First-principles data

BiCu3Te4 [I4/mmm, no. 139]
functional: r²SCAN
ΔHf: 0.11 eV atom⁻¹

SnAg2SrSi [I4mm, no. 107], on the lattice of SrMg2SnSi
functional: r²SCAN
remark: doubtful
DOS near EF (about ±0.2 eV): 0.348 states/eV per atom

PbSi5C6 [Pmm2, no. 25]
functional: r²SCAN+rVV10
remark: doubtful: it includes the strain energy of another functional's geometry
ΔHf: 0.01 eV atom⁻¹

PdAlTe4 [C2/m]
functional: GGA-PBEsol
volume: 25.0 Å³ per atom